B3LYP-D4/C-PCM with 12 explicit outer waters run on [Cu(HO2)2(H2O)3] in aqueous solution, square pyramidal, doublet, ligand bound by 2 O, protonated at O ×2; ligand, in any protonation state: peroxide finished: mean bond length from Cu to the ligand's O = 1.964 Å, mean bond length from Cu to water = 2.151 Å, number of hydrogen bonds donated to the outer waters = 6, number of hydrogen bonds accepted from the outer waters = 6